Within r2SCAN meta-GGA, TiSi2 on Si(001), with segregated Pd is found to have an interface energy of 1.19 J/m².

RhIn on AlGaN2(000-1) was studied in r2SCAN meta-GGA, where its interface energy equals 2.43 J/m².

Within r2SCAN meta-GGA, the interface between MoIr and ZnO (000-1) is found to have an interface energy of 1.81 J/m².

Within r2SCAN meta-GGA, the interface between MoSi2 and CdSe (0001) is found to have an interface energy of 1.66 J/m².

the interface between Hf2Ga and ZnO (10-10) was studied in r2SCAN meta-GGA, where its interface energy equals -3.24 J/m².

Within r2SCAN meta-GGA, the interface between Ta2Si and InAs (110) is found to have an interface energy of 1.51 J/m².

the interface between ZrN and SiGe (001) was studied in r2SCAN meta-GGA, where its interface energy equals 1.59 J/m².

Within r2SCAN meta-GGA, the interface between Ta and CdS (000-1) is found to have an interface energy of -0.41 J/m².

Within r2SCAN meta-GGA, the interface between HfRu and InGaAs2 (001) is found to have an interface energy of 0.85 J/m².

the interface between Ru and InAs (110) was studied in r2SCAN meta-GGA, where its interface energy equals 1.20 J/m².

the interface between CoSi2 and GaN (0001) was studied in r2SCAN meta-GGA, where its interface energy equals 1.30 J/m².

Within r2SCAN meta-GGA, the interface between Nb6C5 and GaN (10-10) is found to have an interface energy of 1.46 J/m².

the interface between TiS and GaAs (001) was studied in r2SCAN meta-GGA, where its interface energy equals 0.81 J/m².

the interface between YNi3 and Si (111) was studied in r2SCAN meta-GGA, where its interface energy equals -0.49 J/m².

Within r2SCAN meta-GGA, Ti3AlC2 on Si(111) is found to have an interface energy of -0.82 J/m².

the interface between PdCu and β-Ga2O3 (010) was studied in r2SCAN meta-GGA, where its interface energy equals 2.11 J/m².